Calculated properties

Task: estimate the r²SCAN+D3(BJ) result for monoclinic IrTeBr in C2/m (remark: doubtful).
Answer: cell volume per atom 25.3 Å^3/atom

Task: estimate the r²SCAN+D3(BJ) result for monoclinic HfZrTaTe6 in Cm.
Answer: mean distance between the tellurium site and the 3 closest atoms 2.856 angstrom

Task: estimate the DFT-r2SCAN result for orthorhombic NbCu3Al in Cmcm (under uniaxial strain of +0.75% in the [001] direction).
Answer: maximum first-shell Nb–neighbour separation r_max 3.211 angstrom and mean transverse strain ε_trans -0.322 %

Q: What does DFT (LDA) give for orthorhombic Hf4TiV in Amm2?
A: The average DOS within approximately ±0.2 eV of the Fermi level is 1.702 states/eV per atom, the spin polarisation near the Fermi level is -18.10 % and the maximum local spin moment is 1.128 μ_B.

Q: What does rVV10 give for trigonal W2NbSe4Te2 in P3m1?
A: The cell volume per atom is 24.1 Å^3/atom.

In the lab, unstrained MoNi4 (D1a, I4/m) shows a = 5.72, c = 3.56 Å.
Task: estimate the DFT-r2SCAN result for tetragonal MoNi4 in I4/m (+2% (110) biaxial strain).
Answer: length of lattice vector c 3.593 angstrom, ρ 9.507 g cm⁻³, average distance from each atom to its closest neighbor 2.504 angstrom, distance from molybdenum to the closest atom in its first coordination shell 2.513 angstrom, maximum first-shell Mo–neighbour separation r_max 2.567 angstrom and strain perpendicular to the (110) plane -2.111 %

Q: What does DFT-r2SCAN give for tetragonal BaPtCdGa2 in I-4m2 (under uniaxial strain of -0.75% in the [110] direction)?
A: The average DOS within approximately ±0.2 eV of the Fermi level is 0.618 states/eV per atom, the strain energy is 0.095 meV/atom and the uniaxial stress (tension positive) is -0.265 GPa.

Q: What does MS0 give for rhombohedral Rb2KAu3Bi2 in R-3m (shear strain of +4.5% between the [0001] and [11-20] directions)?
A: The calculated bandgap is 1.12 eV.